Calculated properties

When TiGdSi2 [Pmn21, #31] is calculated with PBE, the largest site-resolved magnetic moment is 7.00 Bohr magnetons, the magnetization is 0.00 T, the abs(P(EF)) is 0.0 % and the energy by which FM order is favored over the best competing order is -1 meV per magnetic atom.
We ran r2SCAN+rVV10 on Sr4FeO5 [C2] and found that its density is 5.14 g/cm^3, its energy relative to the most stable decomposition products is 165 meV per atom and its crystal binding energy relative to isolated atoms is 5.30 eV atom⁻¹.
When GdO(OH) [R-3m] is calculated with r2SCAN+rVV10, the density is 6.60 g/cm^3, the energy relative to the most stable decomposition products is 33 meV per atom and the crystal binding energy relative to isolated atoms is 5.88 eV atom⁻¹.
We ran r2SCAN+rVV10 on Cs6AlSb3 [P21/m] and found that its K0 is 15 GPa.